| compound | symmetry | method | remark | result |
|---|---|---|---|---|
| YPO4(110)/ZnO(11-20) | - | r2SCAN+rVV10 | - | work of separation 0.731 J/m²; shortest distance across 1.98 Å; interface dipole 0.391 eV |
| film of CoSi2(111) on cubic C(111), coincidence cell 2 | - | r2SCAN+rVV10 with HSE06 band edges | this method failed a lab check: a barrier's change between two metals on one substrate | electron barrier 4.42 eV; hole barrier 0.883 eV |
| Fm-3m TiN(100) on P-3m1 CaMg2N2(0001) | - | r2SCAN+rVV10 | - | shortest distance across 1.95 Å; interface dipole 1.10 eV |
| CaGeN2(110) with a La2O2Te(101) overlayer | - | r2SCAN+rVV10 with HSE06 band edges | - | valence offset (film less substrate) 1.31 eV; conduction offset (film less substrate) -0.0817 eV |
| InGaSb2(001) [zincblende (100)] with a SrSe(100) overlayer | - | r2SCAN+rVV10 with HSE06 band edges | - | valence offset (film less substrate) -2.04 eV; conduction offset (film less substrate) 0.783 eV |
| I41/amd ZrSiO4(100) on R-3m KLuS2(0001) | - | r2SCAN+rVV10 | - | work of separation 0.239 J/m²; shortest distance across 2.79 Å; interface dipole 1.36 eV |
| cubic BN(110) with a Bi2GeO5(100) overlayer | - | r2SCAN+rVV10 with HSE06 band edges | - | valence offset (film less substrate) -1.40 eV; conduction offset (film less substrate) -3.66 eV |
| NaLiSi4N6 | P31 | r2SCAN | - | bulk modulus 188 GPa |
| cubic ZnS(110)/NaHoS2(10-14) | - | r2SCAN+rVV10 | - | work of separation 0.752 J/m²; shortest distance across 2.44 Å; interface dipole 1.39 eV |
| Dy1 Ge2 Ni1 | Immm, orthorhombic | r2SCAN | 4f levels left out | calculated band gap 0.00 eV |
| MgO(100)/ZnIn2Se4(100) | - | r2SCAN+rVV10 | - | work of separation 0.190 J/m²; shortest distance across 2.97 Å; interface dipole 0.0905 eV |
| Au(110)/SnO2(100), coincidence cell 2 | - | r2SCAN+rVV10 | this method failed a lab check: work of separation | work of separation 0.936 J/m² |
| Al(111)/CdO(100) | - | r2SCAN+rVV10 | - | shortest distance across 1.85 Å; interface dipole 0.742 eV |
| Be1 Ga4 Ge1 P8 Sn1 Zn1 | P-421m, tetragonal | r2SCAN | - | volume 20.1 Å³ per atom |
| Fm-3m Cu(110) on R-3c Al2O3(01-12) | - | r2SCAN+rVV10 | - | shortest distance across 1.97 Å; interface dipole 0.789 eV |
| P63mc GaN(0001)B on P-3m1 HfS2(0001), fit 2 | - | r2SCAN+rVV10 | - | work of separation 0.679 J/m²; shortest distance across 2.30 Å; interface dipole -0.0409 eV |